Simulation summary

Task: estimate the r²SCAN result for Rh₂CaP₂ (space group I4/mmm, no. 139).
Answer: lowest principal value of ρ_e-ph at room temperature from the r2SCAN functional 36.47 micro-ohm cm, maximum-to-minimum directional resistivity ratio from the r²SCAN functional 2.74, phonon-limited resistivity at 77 K from the Ziman formula (r2SCAN) 6.82 micro-ohm cm, temperature coefficient of the phonon-limited resistivity at room temperature in r2SCAN 0.398 % per K, Drude momentum relaxation time at room temperature calculated with r²SCAN 8.9 fs and plasma energy ħω_p (r2SCAN) 2.95 eV

Task: estimate the r²SCAN result for Zr3In (space group I4/mmm).
Answer: lowest principal value of ρ_e-ph at room temperature from the r2SCAN functional 32.62 micro-ohm cm, maximum-to-minimum directional resistivity ratio from the r²SCAN functional 3.19, phonon-limited resistivity at 77 K from the Ziman formula (r2SCAN) 7.21 micro-ohm cm, temperature coefficient of the phonon-limited resistivity at room temperature in r2SCAN 0.36 % per K, Drude momentum relaxation time at room temperature calculated with r²SCAN 8.3 fs and plasma energy ħω_p (r2SCAN) 3.73 eV